Simulation summary

| Crystal | System | Theory | Electron affinity [eV] |
|---|---|---|---|
| lithium chloride | (110) thin film, approximately 12 Å thick | PBEsol | 1.95 |